Computed values

We ran PBEsol on PdNiLa4N4 (Cmmm) (+2.4% biaxial strain in the (001) plane) and found that its density of states within about 0.2 eV of the Fermi level is 0.227 states/eV per atom, its energy relative to the unstrained cell is 14.60 meV/atom and its mean in-plane stress, positive in tension is 5.564 GPa.
We ran LDA on Ba2IrCuIn4 (Amm2) and found that its density of states within about 0.2 eV of the Fermi level is 0.548 states/eV per atom.
When AlPd3Ag5 (Imm2) (+1.2% biaxial strain in the (010) plane) is calculated with optB88-vdW, the density of states within about 0.2 eV of the Fermi level is 0.286 states/eV per atom.
When Cu3Ni2Co2 (Imm2) (-1% uniaxial strain along [001]) is calculated with PBEsol, the density of states within about 0.2 eV of the Fermi level is 1.064 states/eV per atom, the spin polarisation near the Fermi level is -66.95 %, the largest spin moment on one atom is 1.666 μB, the energy relative to the unstrained cell is 0.814 meV/atom and the uniaxial stress, positive in tension is -2.523 GPa.
When Rh3Mn2Ge (P-3m1) (at 9 GPa) is calculated with PBEsol, the density of states within about 0.2 eV of the Fermi level is 0.323 states/eV per atom, the spin polarisation near the Fermi level is 45.79 %, the largest spin moment on one atom is 3.561 μB, the magnetocrystalline anisotropy (positive for an easy axis) is 0.022 meV/atom, the magnetocrystalline anisotropy per volume (positive for an easy axis) is 0.278 MJ/m³ and the orbital moment of the most magnetic element is 0.022 μB.
We ran r2SCAN on In2Li3 (R-3m) (-0.5% biaxial strain in the (0001) plane) and found that its density of states within about 0.2 eV of the Fermi level is 0.197 states/eV per atom, its energy relative to the unstrained cell is 0.550 meV/atom and its mean in-plane stress, positive in tension is -0.559 GPa.
When OsLaRa2O6 (Fm-3m) is calculated with PBEsol, the density of states within about 0.2 eV of the Fermi level is 0.261 states/eV per atom, the spin polarisation near the Fermi level is 51.23 % and the largest spin moment on one atom is 1.869 μB.
When NbMnO3 (R-3) is calculated with LDA, the density of states within about 0.2 eV of the Fermi level is 0.319 states/eV per atom, the spin polarisation near the Fermi level is -65.14 % and the largest spin moment on one atom is 4.097 μB.